Calculated properties

When a Si dangling bond (backed by two O and one Si) with added F near the interface of SiO2 on Si(111) (1.4 Å into the amorphous SiO2 from interface 1) is calculated with r²SCAN (remark: one site in one model; the site was built around H, so may be tight; a lower structure may be missing; not checked against measurements), the BE w.r.t. interstitial F at 7.5 Å into Si (BE > 0 if bound, EF = E_VBM of Si) is 3.37 eV, the binding energy EB (reference: F interstitial 7.5 Å into the Si, EF = (EC + EV)/2 in Si, positive means bound) is 4.07 eV and the energy gained on trapping F from an interstitial site 7.5 Å deep in the Si with EF at the bottom of the Si conduction band is 4.09 eV.